Simulation summary

Within B3LYP-D4/C-PCM with 12 explicit outer waters, the triply charged cation [In(C6H5N3)2(H2O)4]³⁺ in water (octahedral, singlet, ligand bound by 2 ring N, protonated at ring N ×2; ligand, in any protonation state: benzotriazole) is found to have an average distance between In and the coordinating ring N of the ligand of 2.250 angstrom, a mean In–O(water) bond distance of 2.200 angstrom, a count of donated hydrogen bonds to outer-sphere water of 10 and a count of accepted hydrogen bonds from outer-sphere water of 1.